First-principles data

When ordered Ga0.6Al0.4 [Fdd2, orthorhombic] is calculated with DFT-r2SCAN, the nearest neighbours (Ga–Al) is 2.68 Å.
We ran r²SCAN+U on K3PuV2O8 [C2/m, monoclinic] and found that its nearest neighbours (V–O) is 1.67 Å, its nearest neighbours (Pu–O) is 2.33 Å and its nearest neighbours (K–O) is 2.65 Å.